| crystal | space group | system | theory | remark | result |
|---|---|---|---|---|---|
| thermal ALD of NiSi on Ni/Si-terminated NiSi(010) (axes b < a < c) from Ni(EtCp)2, then Si3H8 | - | doses: 10 Pa for 2 s then 100 Pa for 10 s, with 5 s purges | a mean-field microkinetic model on r2SCAN+rVV10//rev-vdW-DF2 (worse than guessing on published processes) | this model missed its lab check; growth from the precursor alone may be false; the model has no sink for the precursor's carbon, so any that stays limits growth; no growth of NiSi, with solid C favoured; that may be false, as this functional puts deposition too far uphill | net areal density of Ni atoms added per cycle at 300 °C 0.00 atoms/nm²; net areal density of Si atoms added per cycle at 300 °C 0.00 atoms/nm²; net areal density of Ni atoms added per cycle at 400 °C 0.00 atoms/nm²; net areal density of Si atoms added per cycle at 400 °C 0.00 atoms/nm² |
| SiH3Br surface species on ScSi(010) with Sc and Si in the topmost layer (axis lengths c < a < b) | - | - | r2SCAN+rVV10//rev-vdW-DF2 | the same calculation in rev-vdW-DF2 missed its lab check; some starts fell apart, so it may be short-lived | adsorption energy ΔE_ads (exothermic negative) -1.76 eV; E_f [SiH4(g)/HBr(g)/H2(g) reference] -2.54 eV |
| sodium chloride (NaCl) | Fm-3m | [111] tensile deformation with full transverse and shear relaxation | HSE06 on r2SCAN geometries | the same calculation in r2SCAN missed its lab check; in r2SCAN an instability sets in before the peak | estimated ideal tensile strength σ_ideal at the r2SCAN peak-stress strain 12.1 GPa |
| the reaction Ru(C6H6)(chd)* + O* → Ru(chd)* + cyclo[CH(O)CHCHCHCHCH]* on Ru(10-11) | - | chd: 1,3-cyclohexadiene | r2SCAN+rVV10//rev-vdW-DF2 | the same calculation in rev-vdW-DF2 missed its lab check; only an estimate, as no saddle converged | E_a relative to separately adsorbed reactants 1.03 eV |
| Mo((CH3)3CN)2(N(CH3)2)2 adsorbed on Si-terminated tetragonal MoSi2(112) precovered with 4.8 CH3 per nm² | - | lateral cell area: 1.65 nm² | r2SCAN+rVV10//rev-vdW-DF2 | the same calculation in rev-vdW-DF2 missed its lab check on clean surfaces; it binds differently on the clean surface | coverage-induced change in adsorption energy from the clean surface (positive if weaker) 2.80 eV |
| N adatom on free-standing monolayer MoSi2N4 | - | - | rev-vdW-DF2 | not checked against measurements | formation energy of the neutral defect relative to gas-phase N2 4.70 eV |
| Ho-doped polar orthorhombic Hf0.5Zr0.5O2 (Pca2₁) with Ho on 18.8% of cation sites and charge-compensating vacancies on 4.69% of O sites | - | unstressed, disorder represented by a single Hf13Zr13Ho6O61 quasirandom cell | r2SCAN+rVV10 | not checked against measurements; the polar phase is strongly distorted; a more distorted form of the stress-free polar phase is lower | a 5.234 angstrom; b 5.126 angstrom; unit-cell edge c 5.132 angstrom |
| indium gallium oxide (amorphous, 2 In per 1 Ga) | - | In atom (bonded to 5 O; 3.62 Å from the defect) at an O vacancy (charge +2; the missing O was bonded to 1 In and 2 Ga; nearest metals Ga at 2.1 Å, In at 2.2 Å, Ga at 2.6 Å, Ga at 2.8 Å and In at 3.6 Å) | LAK on r2SCAN geometries | such values missed their lab check, which had only other elements; a learned potential made the glass; includes a lasting rearrangement of the glass; the sign means little, as η is near 1 | quadrupole coupling constant C_Q of ¹¹⁵In -306 MHz |
| amorphous mixed oxide of indium, gallium and zinc in the atomic proportions 4:1:1 | - | O atom (bonded to 3 In; 3.94 Å from the defect) at interstitial H (charge -1; as H on metal; nearest metals Zn at 1.8 Å, In at 1.8 Å, Zn at 3.2 Å, Ga at 3.4 Å and Ga at 3.7 Å) | LAK on r2SCAN geometries | such values missed their lab check; a learned potential made the glass; usually not the lowest form at this charge; includes a lasting rearrangement of the glass | C_Q(¹⁷O) 3.70 MHz |
| gaseous SeCl(OtBu) | - | name: (tert-butoxo)chloroselenium | ωB97X-D3(BJ) | - | Hirshfeld charge on Se 0.19 e; Hirshfeld charge on Cl -0.12 e; Hirshfeld charge on the tert-butoxide ligand -0.07 e |
| indium zinc oxide (amorphous, 2 In per 1 Zn) | - | In atom (bonded to 5 O; 3.92 Å from the defect) at an O vacancy (charge +2; the missing O was bonded to 3 In; nearest metals In at 2.0 Å, In at 2.0 Å, In at 2.2 Å, In at 3.4 Å and In at 3.4 Å) | HSE06 on r2SCAN geometries | such values missed their lab check, which had only other elements; a learned potential made the glass | quadrupole coupling constant C_Q of ¹¹⁵In 219 MHz |
| amorphous mixed oxide of indium, gallium and zinc in the atomic proportions 1:4:1 | - | mean spectrum of 8 random O atoms, no defects, quench #3, broadening = 1 eV, energy calibrated to expt. ZnO peak | r2SCAN with half a core hole | such values missed their lab check; a learned potential made the glass | O K-edge absorption onset at a cross section of 0.25 Mb 532.31 eV; centre of gravity of the oxygen K-edge X-ray absorption spectrum over 528–548 eV 539.19 eV; O K-edge NEXAFS peak position (1st of 2) 535.9 eV; O K-edge photoabsorption peak location (no. 2 of 2) 538.8 eV |